DFT results

Task: estimate the PET-MAD-S 1.6 (machine-learned potential) result for ordered CuGa₀.₅Al₀.₅S₁.₅Se₀.₅ [P1, triclinic] (using the Cu₂InAlS₃Se cell parameters) (remark: without LO-TO splitting).
Answer: top zone-centre optical mode 381 cm^-1

Task: estimate the r2SCAN+SOC result for Cd4HgZnTe6 [P3m1].
Answer: directionally averaged hole effective mass (harmonic mean) 0.123 m_e

Q: What does PET-OMat-S (machine-learned potential) give for RbCuS [P63/mmc] (remark: without LO-TO splitting)?
A: The top zone-centre optical mode is 208 cm^-1.

Q: What does DFT (r2SCAN) give for InSbF₆ [C2/m, monoclinic] (shear strain of +0.75% between the [100] and [010] directions) (remark: doubtful: the cell may not be fully relaxed)?
A: The strain energy is -0.009 meV/atom.

Q: What does MS-B86bl give for Cu₃In [P6₃/mmc, hexagonal] (remark: doubtful: it includes the strain energy of another functional's geometry)?
A: The formation energy is -0.01 eV per atom.

Task: estimate the MACE-MPA-0 (machine-learned potential) result for MgCdPd3Si [R3m].
Answer: bulk modulus 116 GPa

Task: estimate the revTPSS result for ZrC [P6/mmm].
Answer: density of states within about 0.2 eV of the Fermi energy 0.485 states/eV per atom

Task: estimate the DFT (r2SCAN) result for Rb₃RhH₆ [Fm-3m, cubic] (-2.4% [110] uniaxial strain, lateral dimensions fixed).
Answer: average nearest-neighbor distance 2.035 Å, minimum first-shell coordination distance d_min of H 1.660 Å and distance from H to its farthest first-shell neighbor 1.664 Å

Task: estimate the GW (G0W0@HSE06) result for ordered Cd₀.₅Zn₀.₅Te [P3m1, trigonal].
Answer: calculated electronic band gap 1.97 eV

Q: What does hybrid DFT (HSE06) give for ordered Cd₀.₂₅Zn₀.₇₅Se₀.₅Te₀.₅ [R3m, rhombohedral]?
A: The calculated electronic band gap is 0.90 eV.

Q: What does HSE12s give for Ta₂W₄Mo [R-3m, rhombohedral]?
A: The mean atomic volume is 16.2 Å^3/atom.

Q: What does DFT (PBEsol) give for ordered Sc₀.₂₅Ga₀.₂₅Al₀.₅N [Cmmm, orthorhombic] (uniaxially strained by +1.2% along [100])?
A: The calculated lowest direct bandgap is 2.210 eV.

Q: What does DFT-LDA give for HRhS2 [Pmn21]?
A: The mean atomic volume is 14.9 Å^3/atom.

Q: What does hybrid DFT (HSE06) give for Zr₄PdPt₃Ge₄ [P-43m, cubic]?
A: The mean atomic volume is 19.3 Å^3/atom.

Q: What does DFT (PBEsol) give for Y₃AuAl₃Si₂ [P-62m, hexagonal]?
A: The min. optical phonon freq. at Γ (imag. as negative) is 81.86 cm^-1, the phonon-limited basal-plane resistivity at room temperature is 62.51 μΩ-cm, the phonon resistivity ρ_ph parallel to c at room temperature is 145.9 μΩ-cm, the λ is 1.238 and the electron MFP at room temperature is 3.193 nm.

Q: What does r2SCAN+D3(BJ) give for 1T-tantalum(IV) sulfide [P-3m1, trigonal] (+2.4% biaxial strain parallel to (0001))?
A: The density of states within about 0.2 eV of the Fermi energy is 0.589 states/eV per atom, the Fermi velocity averaged over the Fermi surface is 4.849 10⁵ m/s, the strain energy is 14.13 meV/atom and the direction-averaged in-plane stress σ_ip (positive for tension) is 4.576 GPa.

Task: estimate the HISS result for WTi₃Si₃Ge [Pm, monoclinic].
Answer: density of states within about 0.2 eV of the Fermi energy 0.330 states/eV per atom

Task: estimate the DFT (PBEsol) result for Sc₃Se [Cmcm, orthorhombic].
Answer: bulk modulus 75 GPa

Q: What does DFT (r2SCAN) give for CsMg₄PAs₂ [P4/mmm, tetragonal] (at a pressure of 3 GPa)?
A: The min. optical phonon freq. at Γ (imag. as negative) is 59.84 cm^-1, the ⟨ε_∞⟩ is 6.500 and the mean long-wavelength refractive index is 2.549.

Task: estimate the r2SCAN+D3(BJ)-ATM result for brookite titania [Pbca, orthorhombic] (uniaxially strained by +0.8% along [001]).
Answer: strain energy 0.471 meV/atom and uniaxial stress (tension positive) 1.768 GPa

Task: estimate the hybrid DFT (HSE06) result for Cd4HgSe5 [R3m].
Answer: a-axis length 4.350 Å, lattice parameter c 53.24 Å, mass density 5.966 g cm⁻³, average nearest-neighbor distance 2.662 Å, minimum first-shell coordination distance d_min of Cd 2.660 Å and distance from Cd to its farthest first-shell neighbor 2.664 Å

Task: estimate the SevenNet-0 (machine-learned potential) result for Mg2YCu2 [I4/mmm].
Answer: bulk modulus 56 GPa

Q: What does DFT (r2SCAN) give for ordered Hg₀.₂Zn₀.₈Te [R3m, rhombohedral] (at a pressure of 1.5 GPa)?
A: The min. optical phonon freq. at Γ (imag. as negative) is 19.47 cm^-1.

Task: estimate the DFT (r2SCAN) result for YAlO3 [Imma].
Answer: a-axis length 5.203 Å, unit-cell edge length b 7.417 Å, lattice parameter c 5.243 Å, mass density 5.380 g cm⁻³, average nearest-neighbor distance 1.956 Å and minimum first-shell coordination distance d_min of Y 2.228 Å
Experiment gives YAlO3 (perovskite, Pnma) a density of 5.37 g/cm³ (single crystal).